amorphous InGaZnO₄ (a-InGaZnO₄), Ga atom (neighbours O at 1.81, 1.82, 1.86 and 1.90 Å; nearest metal Zn at 3.09 Å; 2.46 Å from the defect) at interstitial H (charge +1; as a hydroxyl; nearest metals Ga at 2.5 Å, Ga at 2.6 Å, In at 2.6 Å, Ga at 2.9 Å and Zn at 3.1 Å)
functional: LAK on r2SCAN geometries
remark: such values missed their lab check; a learned potential made the glass
quadrupole interaction constant C_Q of the ⁷¹Ga nucleus: -18.0 MHz
EFG asymmetry parameter η: 0.33